DFT results

The (10-10) facet of AuCa6Sb2 [P-62m] (film thickness 14.2 Å) was studied in r2SCAN+SOC, where its work function equals 2.7 eV.
Si_Ga in Ga4InSb5 [I-4] (substituted fraction x = 1/12) was studied in r2SCAN+rVV10 (remark: doubtful: it includes the strain energy of another functional's geometry), where its substitution energy equals 1.5 eV.
NiPd3Si4 [Pm] was studied in AM05, where its density of states within about 0.4 eV of the Fermi level equals 0.297 states/eV per atom.
Within DFT-PBEsol, the (0001) facet of Pt3Cr [P63/mmc] (film thickness 11.2 Å) is found to have a calculated band gap of 0.0 eV.
Sb2SSe2 [R-3m] was studied in PET-OMat-S+D3(BJ) (machine-learned potential), where its volume equals 26 Å³/atom.
Within r2SCAN+SOC, RhV3Ta4 [P4/mmm] is found to have a density of states within about 0.4 eV of the Fermi level of 1.073 states/eV per atom.
Within DFT-PBEsol, neutral P_N in In4NP2As [Amm2] (relative to the pure elements, supercell of 32 atoms) is found to have a formation energy of -1.4 eV.
Within DFT-r2SCAN, the (001) facet of FeAsSe [P21/c] (film thickness 10.8 Å) (remark: doubtful: the cells may differ in a second way, such as a distortion that only some of them made, so their differences needn't come from the stated change) is found to have a surface energy of 0.8 J/m2.
Within DFT-PBEsol, the (001) facet of Ni2CoSe4 [C2/m] (film thickness 15.9 Å) is found to have a work function of 5.2 eV.
Fe_Ag in chalcopyrite InAgTe2 (substituted fraction x = 1/8) was studied in r2SCAN+rVV10, where its net spin moment of the cell equals 3.074 μB and its largest spin moment on one atom equals 2.979 μB.
Neutral V_W (site 2 of 2) in W2NbTiN4 [Amm2] (supercell of 24 atoms) was studied in DFT-r2SCAN, where its mean outward shift of the defect site's first shell of neighbours equals 0.119 Å and its largest shift of a host atom equals 0.156 Å.
The (11-20) facet of NbTaC [P3m1] (film thickness 6.2 Å) was studied in DFT-r2SCAN, where its surface energy equals 3.5 J/m2.
Pt2PdTa3 [P4/mmm] was studied in PET-MAD-S 1.6 (machine-learned potential), where its volume equals 16 Å³/atom.
Within DFT-r2SCAN, Co_Pt (site 2 of 3) in Pt4La3 [R-3] (substituted fraction x = 1/16) is found to have a lattice constant a of 13.88 Å, a lattice constant c of 5.832 Å, a mean distance from the doped site to its 8 nearest neighbours of 2.949 Å and a change in volume per atom of -0.758 %.
Cd2MgSe3 [P3m1] was studied in DFT-r2SCAN, where its volume equals 28 Å³/atom.
C_O (site 2 of 4) in Al2CaO4 [P21/m] (substituted fraction x = 1/32) was studied in r2SCAN+D3(BJ)-ATM, where its net spin moment of the cell equals 2 μB and its largest spin moment on one atom equals 1.031 μB.
A neutral Zr-on-Ti antisite in Zr2TiS6 [P-3m1] (36-atom cell) was studied in DD-r2SCANH, where its calculated widest gap near the Fermi level equals 1.151 eV and its calculated gap between filled and empty levels equals 1.151 eV.
The (10-10) facet of In2Ti6O [P-3m1] (film thickness 5.1 Å) was studied in DFT-HSE06, where its density of states within about 0.2 eV of the Fermi level equals 0.713 states/eV per atom.
Mn_Ti (site 1 of 4) in NbTi4HfN6 [P3m1] (substituted fraction x = 1/16) was studied in DFT-HSE06, where its density of states within about 0.4 eV of the Fermi level equals 0.305 states/eV per atom, its spin polarisation near the Fermi level equals -1.87 %, its net spin moment of the cell equals 4.266 μB and its largest spin moment on one atom equals 4.077 μB.
Within BLYP, Ga substituting for Al in HfRhPtAl [I-4m2] (1 in 8) is found to have a density of states within about 0.4 eV of the Fermi level of 0.397 states/eV per atom.
Within BLYP, MgHfZn2 [P4/mmm] is found to have a calculated band gap of 0.0 eV.
Ni_Pt (site 2 of 4) in Pt9NbSc2 [P4/mmm] (substituted fraction x = 1/18) was studied in DFT-r2SCAN, where its lattice constant a equals 3.962 Å, its lattice constant c equals 11.90 Å, its mean distance from the doped site to its 12 nearest neighbours equals 2.772 Å and its change in volume per atom equals -1.032 %.
The (001) surface of Zr2Nb [P4/nmm] (11.3 Å film) was studied in r2SCAN+SOC (remark: doubtful: it includes the strain energy of another functional's geometry), where its surface energy equals 1.5 J/m2.
Within PBE0, La_Hf (site 3 of 3) in TiHf3O8 [Pm] (substituted fraction x = 1/12) (remark: doubtful) is found to have a calculated widest gap near the Fermi level of 2.802 eV.